Computed values

the P6₃mc phase of GaN with 2.08% of its nitrogen atoms replaced by germanium (9.2×10²⁰ cm⁻³) (periodic array of neutral dopants, at the undoped r2SCAN lattice, no spin-orbit coupling) was studied in LAK on r²SCAN geometries (remark: not checked against measurements; the valence band edge is ill-defined), where its theoretical mean energy of the majority-spin Ge p level in the gap (above the valence band edge) equals 0.68 eV, its theoretical bottom of the majority-spin Ge p level in the gap (above the valence band edge) equals 0.57 eV, its theoretical top of the majority-spin Ge p level in the gap (above the valence band edge) equals 0.74 eV, its occupied fraction of the majority-spin Ge p-derived defect level in the energy gap equals 100 % and its share on Ge of the majority-spin Ge p level in the gap equals 29 %.